{"formula": "regular Ga-O bond near the a-HfO₂/a-InGa₃Zn₂O₈ interface", "case": "2.2 Å into the amorphous InGa3Zn2O8 from interface 1, total charge 0, reaction: Ga-O + NH3 → Ga-NH2 + H-O", "xc": "DFT-r2SCAN", "remark": "one path at one site in one model; the products have a lower arrangement; not checked against measurements", "ΔEFS vs. neutral site + NH₃(g) [eV]": 1.32}
{"formula": "a regular Si-O bond near the interface of HfO2/SiO2 on Si0.75Ge0.25(001) strained to Si", "case": "0.5 Å into the amorphous SiO2 from interface 1, the upper (001) face of Si0.75Ge0.25 against SiO2, total charge 0, reaction: Si-O + NH3 → Si-NH2 + H-O", "xc": "DFT-r2SCAN", "remark": "one path at one site in one model; the products have a lower arrangement; not checked against measurements", "ΔEFS vs. neutral site + NH₃(g) [eV]": 0.81}